[r2SCAN+DMFT at 600 K with a fixed double counting] Ga3Fe13 (space group #221), double counting: fixed, bands: r2scan, kelvin: 600: spectral weight on magnetic ions normalised to the total at the poorer edge of the DMFT energy gap, assigned 0 if there is no gap or a broad band sets it = 0.00 %, site-averaged persistent magnetic moment μ_Fe in DMFT = 1.55 Bohr magnetons